Ag2HgSnTe2S2 [C2] / G₀W₀@r²SCAN / G0W0 Fermi surface complexity factor for electrons: 0.8 / minimum eigenvalue of the G0W0 electron effective mass tensor: 0.06 m₀ / largest principal electron effective mass (G₀W₀): 0.10 m₀ / assured electron complexity factor (G0W0): 0.8 / assured electron DOS mass m_de from one-shot GW: 0.07 m₀
orthorhombic BiInTe [Pnma, orthorhombic] / G₀W₀@r²SCAN / G0W0 Fermi surface complexity factor for electrons: 2.7 / minimum eigenvalue of the G0W0 electron effective mass tensor: 0.12 m₀ / largest principal electron effective mass (G₀W₀): 0.87 m₀ / assured electron complexity factor (G0W0): 2.7 / assured electron DOS mass m_de from one-shot GW: 0.38 m₀
orthorhombic Ag3SbS4 [Pmn2_1, orthorhombic] / G₀W₀@r²SCAN / G0W0 Fermi surface complexity factor for electrons: 0.9 / minimum eigenvalue of the G0W0 electron effective mass tensor: 0.16 m₀ / largest principal electron effective mass (G₀W₀): 0.17 m₀ / assured electron complexity factor (G0W0): 0.9 / assured electron DOS mass m_de from one-shot GW: 0.16 m₀
fergusonite LuNbO4 [C2/c] / G₀W₀@r²SCAN / G0W0 Fermi surface complexity factor for electrons: 2.9 / minimum eigenvalue of the G0W0 electron effective mass tensor: 1.23 m₀ / largest principal electron effective mass (G₀W₀): 6.02 m₀ / assured electron complexity factor (G0W0): 1.5 / assured electron DOS mass m_de from one-shot GW: 2.52 m₀
cubic BaZrO3 [Pm-3m] / G₀W₀@r²SCAN / G0W0 Fermi surface complexity factor for electrons: 2.3 / minimum eigenvalue of the G0W0 electron effective mass tensor: 0.57 m₀ / largest principal electron effective mass (G₀W₀): 0.57 m₀ / assured electron complexity factor (G0W0): 2.3 / assured electron DOS mass m_de from one-shot GW: 0.99 m₀
tetragonal Ti2SnO6 [P4_2/mnm, tetragonal] / G₀W₀@r²SCAN / G0W0 Fermi surface complexity factor for electrons: 1.4 / minimum eigenvalue of the G0W0 electron effective mass tensor: 0.61 m₀ / largest principal electron effective mass (G₀W₀): 2.41 m₀ / assured electron complexity factor (G0W0): 1.4 / assured electron DOS mass m_de from one-shot GW: 1.53 m₀
monoclinic Ag2ZnSiO4 [Pc, monoclinic] / G₀W₀@r²SCAN / G0W0 Fermi surface complexity factor for electrons: 1 / minimum eigenvalue of the G0W0 electron effective mass tensor: 0.31 m₀ / largest principal electron effective mass (G₀W₀): 0.40 m₀ / assured electron complexity factor (G0W0): 1 / assured electron DOS mass m_de from one-shot GW: 0.34 m₀
TlLaTiO4 [P4/nmm] / G₀W₀@r²SCAN / G0W0 Fermi surface complexity factor for electrons: 10.6 / minimum eigenvalue of the G0W0 electron effective mass tensor: 0.38 m₀ / assured electron complexity factor (G0W0): 8.3 / assured electron DOS mass m_de from one-shot GW: 2.72 m₀
monoclinic Sr2Ti3O8 [C2/m, monoclinic] / G₀W₀@r²SCAN / G0W0 Fermi surface complexity factor for electrons: 3.3 / minimum eigenvalue of the G0W0 electron effective mass tensor: 1.41 m₀ / largest principal electron effective mass (G₀W₀): 11.1 m₀ / assured electron complexity factor (G0W0): 1.8 / assured electron DOS mass m_de from one-shot GW: 3.25 m₀
tetragonal ordered Ba0.8Ca0.2ZrO3 [P4/mmm, tetragonal] / G₀W₀@r²SCAN / G0W0 Fermi surface complexity factor for electrons: 1.3 / assured electron complexity factor (G0W0): 1.3 / assured electron DOS mass m_de from one-shot GW: 0.80 m₀
trigonal ordered ZnTe0.8Se0.2 [P3m1, trigonal] / G₀W₀@r²SCAN / G0W0 Fermi surface complexity factor for electrons: 0.9 / minimum eigenvalue of the G0W0 electron effective mass tensor: 0.18 m₀ / largest principal electron effective mass (G₀W₀): 0.75 m₀ / assured electron complexity factor (G0W0): 0.9 / assured electron DOS mass m_de from one-shot GW: 0.23 m₀